At the r2SCAN level, GaAl2N3 [C222] (under 7.5 GPa) shows a volume of 10.4 Å3/atom.